* a-InGaZnO₄ (cooling rate 270 K/ps), metal atom (of those within 4 Å) whose 1s level changes most at an O vacancy (charge +2): r²SCAN (remark: such values missed their lab check; a learned potential made the glass; most sites include a lasting rearrangement of the glass) size of the quadrupole coupling C_Q of ⁷¹Ga (mean over 8 sites where that is Ga) 35.6 MHz, size of the quadrupole coupling C_Q of ⁷¹Ga (lowest of 8 sites where that is Ga) 23.4 MHz, size of the quadrupole coupling C_Q of ⁷¹Ga (highest of 8 sites where that is Ga) 60.3 MHz, scatter (1σ) of the size of the quadrupole coupling C_Q of ⁷¹Ga (over 8 sites where that is Ga) 12.5 MHz